Sr4MgV3O12 (space group I4/mmm) was studied in r²SCAN+U, where its hole mass (in the ab plane) equals 7.7 m_e. Within r²SCAN, BaPdRhO6 (space group P312) is found to have a hole mass (in the ab plane) of 1.3 m_e and a hole mass (along c) of 41 m_e.